We ran r²SCAN on As substituting for P in SrGaP in Pnma (1 in 8) and found that its lattice parameter a is 7.303 Å, its unit-cell edge length b is 4.617 Å, its c-axis lattice parameter is 8.740 Å, its ⟨d⟩ from the doped site to its 2 NNs is 2.584 Å and its ΔV/V (per-atom volumes) is 0.893 %.
When the (001) surface of HgSn3SbAs in P21/m (8.9 Å film) is calculated with BEEF-vdW, the WF is 4.34 eV.
When an In dopant on a Ge site in Ge2Hf2Pd in #127 (1 in 12) is calculated with HSE, the energy of substitution is 1.54 eV.
When a neutral C interstitial in GaMgPt2 in #194 (32-atom cell) is calculated with HSE, the N(E) within ~0.4 eV of E_F is 0.243 states/eV per atom.
We ran r²SCAN on a neutral vacant S site (site 2 of 2) in KS2Ti in #160 (28-atom cell) and found that its N(E) within ~0.4 eV of E_F is 0.590 states/eV per atom.
We ran DFT-LDA on an In dopant on an Al site in AlFe4Si3 in #123 (1 in 4) and found that its N(E) within ~0.4 eV of E_F is 0.556 states/eV per atom.
We ran GGA-PBEsol on a neutral Pd antisite on the Ga site in Cu3Ga2Pd3 in #47 (32-atom cell) and found that its N(E) within ~0.4 eV of E_F is 0.277 states/eV per atom.
When a neutral Mn vacancy in CsMnBr3 in P63/mmc (30-atom cell) is calculated with GGA-PBEsol (remark: not the ground state), the cell spin magnetic moment is 23 Bohr magnetons and the maximum atom-resolved spin moment is 4.337 Bohr magnetons.
When MgFe4Sn6 in I-42m is calculated with GGA-PBEsol, the calculated band-gap energy is 0.00 eV.
We ran PBEsol+DMFT on NbMo3S4Se4 in P-6m2 and found that its maximum dynamically screened moment of a d shell in the paramagnetic state is 0.225 Bohr magnetons and its max. d-shell μ_inst is 1.747 Bohr magnetons.
When MgSe3SiTeTl2 in #8 is calculated with TASK, the electron effective mass m* is 0.37 m0.
We ran GGA-PBEsol on Al2B3Ga2InP8 in #3 and found that its electron effective mass m* is 0.38 m0.